Computed values

compound	symmetry	theory	remark	result
SnZrHf₂Se₈	No. 156	DFT-LDA	doubtful: the gap is so narrow that the bands may be inverted	effective mass of electrons 0.44 m_e
Rh₂SrGeP	No. 107	GGA-PBEsol	-	intrinsic resistivity at 300 K 29.2 uOhm cm